Computed values

Task: estimate the rev-vdW-DF2 result for Br₂ILa in Cmc2₁.
Answer: direction-averaged hole mass m_h (harmonic mean) 0.774 m_0, G_H 11.44 GPa, Hill Young's modulus E_H 29.11 GPa, max. Γ phonon freq. (computed cell) 165.8 cm⁻¹, ΔH_mix relative to LaI₃ (Cmcm) and LaBr₃ (Cmcm) 9.168 meV atom⁻¹ and ν_VRH 0.273

Task: estimate the GGA-PBEsol result for AgBi₂Sc₃Se₈ in R3m.
Answer: direction-averaged hole mass m_h (harmonic mean) 0.583 m_0, G_H 11.84 GPa, Hill Young's modulus E_H 33.19 GPa, elastic tensor component C11 73.19 GPa and elastic tensor component C12 42.14 GPa

Q: What does TM give for Ba₃Hf₂O₉Pb in P-3m1 (remark: doubtful)?
A: The direction-averaged hole mass m_h (harmonic mean) is 1.221 m_0.

Task: estimate the AM05 result for Mg2GeO4 in I-42m (remark: doubtful).
Answer: direction-averaged hole mass m_h (harmonic mean) 4.427 m_0

Task: estimate the r²SCAN result for LiTiRuAs in F-43m.
Answer: direction-averaged hole mass m_h (harmonic mean) 0.766 m_0

Q: What does SCAN+rVV10 give for CsNbCl6 in R-3m (remark: doubtful)?
A: The direction-averaged hole mass m_h (harmonic mean) is 1.975 m_0.

Task: estimate the r²SCAN result for SnPbSSe in Cm (remark: doubtful: the gap is so narrow that the bands may be inverted).
Answer: direction-averaged hole mass m_h (harmonic mean) 0.115 m_0

Q: What does r²SCAN give for NbPRu in F-43m?
A: The direction-averaged hole mass m_h (harmonic mean) is 0.597 m_0.

Task: estimate the rVV10 result for Ga4Se5S in Cm (remark: doubtful: the gap is so narrow that the bands may be inverted).
Answer: direction-averaged hole mass m_h (harmonic mean) 0.578 m_0

Task: estimate the GGA-PBEsol result for KAg3SnSe4 in P-43m.
Answer: direction-averaged hole mass m_h (harmonic mean) 0.707 m_0, elastic tensor component C11 29.57 GPa, elastic tensor component C12 22.95 GPa and elastic tensor component C44 -3.37 GPa

Task: estimate the LDA (VWN) result for Br₂ClInMg in P4/mmm.
Answer: direction-averaged hole mass m_h (harmonic mean) 0.567 m_0

Q: What does r²SCAN give for Ba6ZrS8 in Fm-3m (remark: doubtful)?
A: The direction-averaged hole mass m_h (harmonic mean) is 0.892 m_0.

Q: What does vdW-DF2 give for NaLiMgTe2 in P3m1?
A: The direction-averaged hole mass m_h (harmonic mean) is 0.676 m_0.

Task: estimate the r²SCAN result for Cs₂SSb₂Se₃ in P1 (remark: doubtful).
Answer: direction-averaged hole mass m_h (harmonic mean) 3.700 m_0

Q: What does TASK give for C₂HfSi in P6₃mc?
A: The direction-averaged hole mass m_h (harmonic mean) is 0.532 m_0.

Task: estimate the GGA-PBEsol result for ZnAlPS in R3m.
Answer: direction-averaged hole mass m_h (harmonic mean) 0.359 m_0, G_H 40.49 GPa, Hill Young's modulus E_H 104.2 GPa, elastic tensor component C11 143.3 GPa and elastic tensor component C12 53.87 GPa

Task: estimate the r²SCAN result for AgB₂LiTe₄ in I-4.
Answer: direction-averaged hole mass m_h (harmonic mean) 0.312 m_0

Q: What does HLE16 give for C₃Y₄ in I-43d?
A: The direction-averaged hole mass m_h (harmonic mean) is 0.252 m_0.

Q: What does r²SCAN give for BCu₂GaS₄ in I-42m?
A: The direction-averaged hole mass m_h (harmonic mean) is 0.461 m_0.

Task: estimate the optPBE-vdW result for HfS₅SeSn₂ in P3m1.
Answer: direction-averaged hole mass m_h (harmonic mean) 0.555 m_0

Q: What does GGA-PBEsol give for LuMoN3 in Cmcm?
A: The direction-averaged hole mass m_h (harmonic mean) is 0.638 m_0, the G_H is 75.09 GPa, the Hill Young's modulus E_H is 195.0 GPa, the ν_VRH is 0.298 and the polycrystalline P-wave velocity is 5.652 km s⁻¹.

Task: estimate the GGA-PBEsol result for Be₂Se₃TeZn₂ in Pm.
Answer: direction-averaged hole mass m_h (harmonic mean) 0.324 m_0, G_H 35.62 GPa, Hill Young's modulus E_H 90.56 GPa, max. Γ phonon freq. (computed cell) 501.3 cm⁻¹, ΔH_mix relative to BeZnTe₂ (Pmc21) and BeZnSe₂ (Pmc21) 31.17 meV atom⁻¹ and ν_VRH 0.271

Q: What does AM05 give for BaSrBiTaO6 in R3 (remark: doubtful)?
A: The direction-averaged hole mass m_h (harmonic mean) is 0.538 m_0.

Q: What does BLYP give for BaFPt in R-3m (remark: doubtful)?
A: The direction-averaged hole mass m_h (harmonic mean) is 4.325 m_0.